Calculated properties

Crystal & Space group & Case & Functional & Remark & Result \\
\hline
BaSF & C2/m & electron carriers & r2SCAN + SOC & - & Seebeck coefficient at 900 K (doping 1e+18 per cm³) -787 μV/K; Seebeck coefficient at 900 K (doping 1e+19 per cm³) -589 μV/K; Seebeck coefficient at 900 K (doping 1e+20 per cm³) -391 μV/K; Seebeck coefficient at 900 K (doping 1e+21 per cm³) -194 μV/K \\
LiYS2 & R-3m & electrons & HSE06 + SOC & - & Seebeck coefficient at 900 K (doping 1e+18 per cm³) -658 μV/K; Seebeck coefficient at 900 K (doping 1e+19 per cm³) -460 μV/K; Seebeck coefficient at 900 K (doping 1e+20 per cm³) -266 μV/K; Seebeck coefficient at 900 K (doping 1e+21 per cm³) -103 μV/K \\
Mg$_{2}$HgS$_{3}$ & Fdd2 & p-type conduction & r2SCAN + SOC & - & Seebeck coefficient at 900 K (doping 1e+18 per cm³) 762 μV/K; Seebeck coefficient at 900 K (doping 1e+19 per cm³) 564 μV/K; Seebeck coefficient at 900 K (doping 1e+20 per cm³) 366 μV/K; Seebeck coefficient at 900 K (doping 1e+21 per cm³) 174 μV/K \\
Cu$_{2}$ZrTe$_{3}$ & C2/m & p-type conduction & HSE06 + SOC & - & Seebeck coefficient at 900 K (doping 1e+18 per cm³) 21 μV/K; Seebeck coefficient at 900 K (doping 1e+19 per cm³) 65 μV/K; Seebeck coefficient at 900 K (doping 1e+20 per cm³) 143 μV/K; Seebeck coefficient at 900 K (doping 1e+21 per cm³) 67 μV/K \\
As$_{2}$Se$_{2}$S & C2/m & p-type conduction & HSE06 + SOC & - & Seebeck coefficient at 900 K (doping 1e+18 per cm³) 604 μV/K; Seebeck coefficient at 900 K (doping 1e+19 per cm³) 496 μV/K; Seebeck coefficient at 900 K (doping 1e+20 per cm³) 302 μV/K; Seebeck coefficient at 900 K (doping 1e+21 per cm³) 118 μV/K \\
Ag$_{5}$ScF$_{8}$ & C2 & electron carriers & r2SCAN + SOC & - & Seebeck coefficient at 900 K (doping 1e+18 per cm³) -555 μV/K; Seebeck coefficient at 900 K (doping 1e+19 per cm³) -360 μV/K; Seebeck coefficient at 900 K (doping 1e+20 per cm³) -174 μV/K \\
LiTcO$_{4}$·3H$_{2}$O & P6$_{3}$mc & electron carriers & r2SCAN + SOC & The electrons are so heavy that they may hop rather than move in bands, which the calculation assumes & Seebeck coefficient at 900 K (doping 1e+18 per cm³) -904 μV/K; Seebeck coefficient at 900 K (doping 1e+19 per cm³) -705 μV/K; Seebeck coefficient at 900 K (doping 1e+20 per cm³) -506 μV/K; Seebeck coefficient at 900 K (doping 1e+21 per cm³) -306 μV/K \\
Ti3O5(SeO3) & P1 & electrons & r2SCAN + SOC & - & Seebeck coefficient at 900 K (doping 1e+18 per cm³) -768 μV/K; Seebeck coefficient at 900 K (doping 1e+19 per cm³) -569 μV/K; Seebeck coefficient at 900 K (doping 1e+20 per cm³) -372 μV/K; Seebeck coefficient at 900 K (doping 1e+21 per cm³) -183 μV/K \\
CsTaB$_{2}$O$_{6}$ & Pmn2$_{1}$ & electron carriers & HSE06 + SOC & - & Seebeck coefficient at 900 K (doping 1e+18 per cm³) -655 μV/K; Seebeck coefficient at 900 K (doping 1e+19 per cm³) -458 μV/K; Seebeck coefficient at 900 K (doping 1e+20 per cm³) -268 μV/K; Seebeck coefficient at 900 K (doping 1e+21 per cm³) -104 μV/K \\
aurous iodide & P4$_{2}$/ncm & p-type conduction & r2SCAN + SOC & - & Seebeck coefficient at 900 K (doping 1e+18 per cm³) 590 μV/K; Seebeck coefficient at 900 K (doping 1e+19 per cm³) 395 μV/K; Seebeck coefficient at 900 K (doping 1e+20 per cm³) 220 μV/K; Seebeck coefficient at 900 K (doping 1e+21 per cm³) 116 μV/K \\
BaAg$_{2}$S$_{2}$ & P$\bar{3}$m1 & p-type conduction & HSE06 + SOC & - & Seebeck coefficient at 900 K (doping 1e+18 per cm³) 762 μV/K; Seebeck coefficient at 900 K (doping 1e+19 per cm³) 564 μV/K; Seebeck coefficient at 900 K (doping 1e+20 per cm³) 368 μV/K; Seebeck coefficient at 900 K (doping 1e+21 per cm³) 188 μV/K \\
sodium cuprate(III) & C2/m & p-type conduction & r2SCAN + SOC & The undoped crystal's own electrons and holes change the coefficient by 10 μV/K or more up to 10¹⁸ per cm³ at 600 K and up to 10¹⁹ at 900 K, and the second set's often at heavier doping and lower temperature too. Those values, of which some even have their sign reversed, hang on the gap, and on giving electrons and holes the same relaxation time. r2SCAN usually makes a gap too narrow. HSE06 gives these bands a gap of 2.52 eV & Seebeck coefficient at 900 K (doping 1e+18 per cm³) -236 μV/K; Seebeck coefficient at 900 K (doping 1e+19 per cm³) 227 μV/K; Seebeck coefficient at 900 K (doping 1e+20 per cm³) 485 μV/K; Seebeck coefficient at 900 K (doping 1e+21 per cm³) 296 μV/K \\